First-principles data

formula & symmetry & case & functional & remark & gallium-69 hyperfine parameter along the principal axis of weakest coupling [MHz] & ⁶⁹Ga A-tensor eigenvalue of intermediate magnitude [MHz] & principal value of A(⁶⁹Ga) with the greatest magnitude [MHz] \\
\hline
GaN & - & pair made of a manganese-on-gallium substitution and an interstitial hydrogen atom, charge 0, spin 5/2, about C3v symmetry, nucleus: Ga with 4 N at 1.93 to 2.00 Å, 2.73 Å from the atom with the most spin, mean of 3 alike & HSE06 hybrid DFT & the isotropic part lacks core polarization & 0.30 & 1.17 & 2.57 \\
β-Ga2O3 & C2/m & Ca on Ga's site next to Li on Ga's site, charge 0, spin 1/2, on the Ga site with 4 O at a mean 1.84 Å and the Ga site with 6 O at a mean 2.00 Å, about C1 symmetry, nucleus: Ga with 4 O at 1.79 to 2.00 Å, 2.77 Å from the atom with the most spin & HSE06 hybrid DFT & the isotropic part lacks core polarization & -24.4 & -27.4 & -30.1 \\